Computed values

When Mo randomly substituted for Hf in HfN (space group Fm-3m) (12.0 per 100 lattice sites, or 24% of the Hf sites) is calculated with DFT-PBEsol, the typical nearest-neighbour Mo–Mo separation is 3.12 Å, the typical separation of Mo from its nearest Hf neighbour is 2.92 Å, the typical separation of Mo from its nearest N neighbour is 2.18 Å, the typical nearest-neighbour Hf–Hf separation is 3.08 Å, the typical separation of Hf from its nearest N neighbour is 2.17 Å and the typical nearest-neighbour N–N separation is 3.05 Å.